DFT results

DFT (r2SCAN) run on Rb2W3O9(TeO3) [P31c] finished: principal EFG component Vzz at the W site = 15.6 ×10²¹ V/m², W-site field-gradient asymmetry parameter = 0.44, principal EFG component Vzz at the Te site = -50.1 ×10²¹ V/m², Te-site field-gradient asymmetry parameter = 0.00
DFT (r2SCAN) run on Hf5AlSn2 [I4/mcm] finished: g(EF) = 0.83 per eV per atom
DFT (r2SCAN) run on Ti2Ni2Pd [P4/mbm] finished: ε″ (interband, 0.5 eV) = 78, ε″ (interband, 0.75 eV) = 74, ε″ (interband, 1 eV) = 50, ε″ (interband, 1.25 eV) = 29, ε″ (interband, 1.5 eV) = 21, ε″ (interband, 2 eV) = 21
DFT (r2SCAN) run on Sc2Ni2Sn [Immm] finished: dNN(Ni–Ni) = 2.33 Å, dNN(Ni–Sn) = 2.60 Å, dNN(Sc–Ni) = 2.70 Å
r2SCAN+rVV10 run on Tl2Pu2HfSe6 [C2/m] finished: formation energy from the elements = -1.41 eV per atom
r2SCAN+rVV10 shifted to the HSE06 gap run on Rb2US2Br2 [I4/mmm] finished: n(0) = 1.95, electronic part of the relative permittivity (εel) = 3.78, refractive index n (λ = 589 nm) = 2.05, Δn(λ → ∞) = 0.215, birefringence value (Δn) at λ = 589 nm = 0.316, photon energy hν at the 1 per micron onset of direct absorption = 2.71 eV
DFT (r2SCAN) run on La2ZnIn [P4/mmm] finished: optical absorption per unit volume of a small spherical particle in water between 400 and 700 nm = 17 μm²/μm³, optical absorption per unit volume of a small spherical particle in water between 700 and 1350 nm = 4.4 μm²/μm³
DFT (r2SCAN) run on MgHf4Co5 [P4/mmm] finished: largest on-site spin moment (sphere-integrated) = 1.43 μB
DFT (r2SCAN) run on NaGeH [P2_1/m] finished: average Bader charge of Na = 0.84 e, average Bader charge of Ge = -0.33 e, average Bader charge of H = -0.51 e
DFT (r2SCAN) run on CuTi2O5 [C2/c] finished: bulk modulus K = 171 GPa
r2SCAN+rVV10 run on C11H17N5O [P-1] finished: avg. Bader vol. (C) = 7.7 Å3, avg. Bader vol. (H) = 6.3 Å3, avg. Bader vol. (O) = 18.2 Å3, avg. Bader vol. (N) = 12.4 Å3
DFT (r2SCAN) run on AgZnMn4Se8 [F-43m] finished: Ag 4d PDOS per atom integrated over occupied states = 9.7, DOS-weighted average of E − EF over occupied Ag 4d states = -4.28 eV, Zn 3d PDOS per atom integrated over occupied states = 10, DOS-weighted average of E − EF over occupied Zn 3d states = -7.20 eV, Mn 3d PDOS per atom integrated over occupied states = 5.3, DOS-weighted average of E − EF over occupied Mn 3d states = -3.59 eV